With transition-state theory on r2SCAN+rVV10, we obtain for bis(ethylcyclopentadienyl)ruthenium adsorbed on a full inhibitor layer of aniline (bound by aniline → aniline*; 3.3 per nm²), less one molecule per cell, on amorphous HfO2 with 6.7 F per nm² (1.19 nm² cell) (remark: not checked against measurements; one patch of a glass that a learned potential made; the slab has a lower form; with estimated vibrations) an Arrhenius activation energy of molecular desorption at 250 °C of 0.98 eV, a log10 of the prefactor of molecular desorption in s⁻¹ at 250 °C of 18.2, a decadic logarithm of the molecular desorption rate constant in s⁻¹ at 150 °C of 6.5, a decadic logarithm of the molecular desorption rate constant in s⁻¹ at 250 °C of 8.8 and a decadic logarithm of the molecular desorption rate constant in s⁻¹ at 350 °C of 10.3.